Calculated properties

Within DFT (PBEsol), interstitial O at the asymmetric 52.2° grain boundary (3 -4 0)/(2 -11 10) (Σ75) in fcc Rh (site ranked 52 of 164 from the most stable by a learned potential, 0.92 solute atoms per nm²) (remark: not checked against measurements; the solute changed the boundary's structure) is found to have a segregation energy from its most stable site in bulk Rh (negative if bound) of -1.06 eV.